First-principles data

Crystal	Space group	Functional	Result
AlCHf3	Cmcm	DFT (r2SCAN)	mass per unit volume 11.03 g/cm3; signed distance to the hull of all other phases (positive above) -10 meV/atom; atomisation energy per atom 6.74 eV atom⁻¹; total DOS at the Fermi energy 0.48 per eV per atom
GeO8Zr3	I-42m	DFT (r2SCAN)	mass per unit volume 5.97 g/cm3; signed distance to the hull of all other phases (positive above) 2 meV/atom; atomisation energy per atom 6.91 eV atom⁻¹
delta′-Al3Li	Pm-3m	DFT (r2SCAN)	mass per unit volume 2.28 g/cm3; signed distance to the hull of all other phases (positive above) 12 meV/atom; atomisation energy per atom 3.17 eV atom⁻¹; total DOS at the Fermi energy 0.30 per eV per atom
CHf3Ni	Cmcm	DFT (r2SCAN)	mass per unit volume 12.56 g/cm3; signed distance to the hull of all other phases (positive above) 10 meV/atom; atomisation energy per atom 6.93 eV atom⁻¹; total DOS at the Fermi energy 0.62 per eV per atom
C4Ta3V	Pm-3m	DFT (PBEsol)	mass per unit volume 12.68 g/cm3; signed distance to the hull of all other phases (positive above) 51 meV/atom; total DOS at the Fermi energy 0.42 per eV per atom
Cu2ZnZr	Fm-3m	DFT (r2SCAN)	mass per unit volume 8.06 g/cm3; signed distance to the hull of all other phases (positive above) -3 meV/atom; atomisation energy per atom 3.99 eV atom⁻¹; total DOS at the Fermi energy 0.31 per eV per atom
Ni2ZrGe	Pnma	DFT (r2SCAN)	mass per unit volume 8.18 g/cm3; signed distance to the hull of all other phases (positive above) 70 meV/atom; atomisation energy per atom 5.32 eV atom⁻¹; total DOS at the Fermi energy 0.48 per eV per atom
Pr2BiO2	I4/mmm	DFT (r2SCAN)	mass per unit volume 7.52 g/cm3; signed distance to the hull of all other phases (positive above) -88 meV/atom; total DOS at the Fermi energy 0.14 per eV per atom
AlCu2Ti	Fm-3m	DFT (r2SCAN)	mass per unit volume 6.27 g/cm3; signed distance to the hull of all other phases (positive above) -21 meV/atom; atomisation energy per atom 4.35 eV atom⁻¹; total DOS at the Fermi energy 0.40 per eV per atom
Bi3CuTi5	P63/mcm	r2SCAN+rVV10	mass per unit volume 9.29 g/cm3; signed distance to the hull of all other phases (positive above) -7 meV/atom; atomisation energy per atom 4.29 eV atom⁻¹; total DOS at the Fermi energy 0.54 per eV per atom